DFT results

- β-Si3N4(0001) (6.0 NH2/nm², 6.0 NH/nm²), surface N atom (bonded to 2 H and Si, and to Mo of the adsorbate; donating an H bond to N; level with the adsorbate-free surface's top heavy atom) beside the adsorbed product of the step Mo(CO)6 → Mo(CO)5* + CO, adsorbate coverage of 0.67 per nm²: HSE06 ΔSCF on r2SCAN+rVV10 geometries (remark: its lab check passed, but had no case like this; the product may have lower forms) N 1s binding energy (referenced to the vacuum level of the adsorbate-free surface, calibrated to one measured line) 402.39 eV, ΔBE(N 1s) vs. the substrate peak 1.95 eV
- (101) surface of α-cristobalite SiO2 with a single-silanol density of 4.9 nm⁻², N atom (in a molecule with no bond to the surface; bonded to 2 C and Si; one of 2 alike) of intact adsorbed SiH(NMe2)3, adsorbate coverage of 0.61 per nm²: HSE06 ΔSCF on r2SCAN+rVV10 geometries (remark: its lab check passed, but had no case like this) N 1s binding energy (referenced to the vacuum level of the adsorbate-free surface, calibrated to one measured line) 403.77 eV